A two-dimensional structure of 2H-WSSe [P6$_{3}$mc, no. 186] (number of layers: 3) was studied in HSE06@PBE (remark: doubtful), where its CBM depth below vacuum equals 3.0 eV.
Within DFT-PBE, cubic GaSb(110) (8.8 Å thick) is found to have a CBM depth below vacuum of 4.0 eV. Experimentally, it has an electron affinity of 4.06 eV (single crystal, (110) face, photoelectric threshold minus gap).
AlGa$_{2}$P$_{2}$As(11$\bar{2}$0) [P3m1, no. 156] (7.9 Å thick) was studied in HSE06@PBE, where its CBM depth below vacuum equals 3.9 eV.
RbBr(110) [Pm$\bar{3}$m, no. 221] (5.6 Å thick) was studied in PBE+D3(BJ), where its CBM depth below vacuum equals 1.4 eV.
Within DFT-PBEsol, B4 MgO(10$\bar{1}$0) (8.6 Å thick) is found to have a CBM depth below vacuum of 2.6 eV. When MgO (Fm-3m) is measured, the electron affinity is 0.85 eV.
ordered Zr$_{0.5}$Ti$_{0.5}$O$_{2}$(010) [Pc, no. 7] (9.9 Å thick) was studied in DFT-PBE, where its CBM depth below vacuum equals 4.1 eV.
A two-dimensional structure of ordered Hf$_{0.5}$Zr$_{0.5}$Se$_{2}$ [C2/m, no. 12] (layer count 1) was studied in HSE06@PBE, where its CBM depth below vacuum equals 4.7 eV.
ZrO$_{2}$(100) [P4$_{2}$/nmc, no. 137] (10.8 Å thick) was studied in LAK, where its CBM depth below vacuum equals 2.1 eV. As measured, ZrO2 (phase not stated) has an electron affinity of 2.4 eV.
HfGeTe$_{4}$(110) [Cmc2$_{1}$, no. 36] (7.7 Å thick) was studied in HSE06@PBE, where its CBM depth below vacuum equals 4.1 eV.
Within DFT-PBE, AlCuH$_{4}$(100) [Cmmm, no. 65] (5.9 Å thick) is found to have a CBM depth below vacuum of 4.1 eV.
Within DFT-PBEsol, a two-dimensional structure of TiPbBr$_{6}$ [R3, no. 146] (number of layers: 2) (remark: doubtful) is found to have a CBM depth below vacuum of 5.5 eV.
Within DFT-PBE, GaInNAs(11$\bar{2}$0) [P3m1, no. 156] (5.7 Å thick) is found to have a CBM depth below vacuum of 4.7 eV.
A (11$\bar{2}$0)-oriented film of Al$_{2}$GaSb$_{3}$ (parent-cubic {110} orientation, thickness of about 9 Å, with replacement of the outermost antimony by phosphorus) was studied in HSE06@PBE, where its CBM depth below vacuum equals 4.1 eV.
Within rVV10, o-HfO$_{2}$(100) [Pca2$_{1}$, no. 29] (5.2 Å thick) is found to have a CBM depth below vacuum of 3.6 eV. When HfO2 (phase not stated) is measured, the electron affinity is 2.5 eV.
A two-dimensional structure of NiPtO$_{4}$ [C2/m, no. 12] (number of layers: 2) was studied in PBE+D3(BJ), where its CBM depth below vacuum equals 6.8 eV.
Within HSE06@PBE, PbSrF$_{4}$(11$\bar{2}$0) [R$\bar{3}$m, no. 166] (4.1 Å thick) is found to have a CBM depth below vacuum of 1.2 eV.
Within DFT (r2SCAN), the (11-20) surface of MgZn3O4 [R3m] (8.1 Å film) is found to have a CBM depth below vacuum of 3.8 eV.
Within DFT-PBEsol, Al$_{2}$BaTe$_{4}$(100) [I422, no. 97] (16.9 Å thick) is found to have a CBM depth below vacuum of 3.7 eV.
A (11$\bar{2}$0)-oriented film of ordered In$_{0.5}$Al$_{0.5}$N (~8 Å thick, indexed on the ordered crystal's axes, outermost In replaced by Sc) was studied in DFT-PBE, where its CBM depth below vacuum equals 2.2 eV.
Within DFT (LDA), wurtzite MgTe(10$\bar{1}$0) [P6$_{3}$mc, no. 186] (4.0 Å thick) is found to have a CBM depth below vacuum of 3.4 eV.
Within DFT-PBEsol, a (100)-oriented film of AlGaInAs$_{3}$ (film thickness ca. 8 Å, Miller indices {100} referred to the underlying tetragonal lattice) is found to have a CBM depth below vacuum of 4.1 eV.
AlInCdO$_{4}$(11$\bar{2}$0) [R3m, no. 160] (5.0 Å thick) was studied in DFT-PBE, where its CBM depth below vacuum equals 4.7 eV.
Within DFT-PBEsol, AlInS$_{3}$(10$\bar{1}$0) [P6$_{3}$/mmc, no. 194] (13.5 Å thick) is found to have a CBM depth below vacuum of 4.7 eV.
wurtzite CdO(11$\bar{2}$0) [P6$_{3}$mc, no. 186] (7.3 Å thick) was studied in r²SCAN+rVV10, where its CBM depth below vacuum equals 5.1 eV.
The (110) surface of coloradoite (HgTe) (11.8 Å thick) was studied in hybrid DFT (HSE06), where its CBM depth below vacuum equals 4.4 eV. As measured, HgTe (F-43m) has an electron affinity of 5.5 eV.
Within DFT (LDA), a two-dimensional structure of AsP is found to have a CBM depth below vacuum of 4.1 eV.
Within hybrid DFT (HSE06), a two-dimensional structure of PtS$_{2}$ is found to have a CBM depth below vacuum of 4.3 eV.
Within DFT (r2SCAN), the (110) surface of SnPbS2 [P4/mmm] (5.8 Å film) is found to have a CBM depth below vacuum of 2.7 eV.
Within DFT-PBEsol, the (11-20) surface of GaAl4P3As2 [R3m] (3.9 Å film) is found to have a CBM depth below vacuum of 3.8 eV.
Within DFT-PBE, AlGaInP$_{3}$(11$\bar{2}$0) [P3m1, no. 156] (5.9 Å thick) is found to have a CBM depth below vacuum of 4.8 eV.
A two-dimensional structure of BN [P$\bar{6}$m2, no. 187] (layer count 1) was studied in WC, where its CBM depth below vacuum equals 1.2 eV. When BN (cubic, F-43m) is measured, the electron affinity is -0.3 eV.
The (010) surface of InGaAs2 [Cm] (4.2 Å film) was studied in DFT-PBE, where its CBM depth below vacuum equals 3.7 eV.